crystal	symmetry	theory	remark	energy of mixing ΔE$_{mix}$ (reference states: Sc$_{2}$BiAlO$_{6}$ and Ti$_{2}$BiAlO$_{6}$, both in space group R3) [meV per atom]
ScTiBiAlO$_{6}$	R3	PBEsol	doubtful: the cell and its end members may not have kept one structure	14.00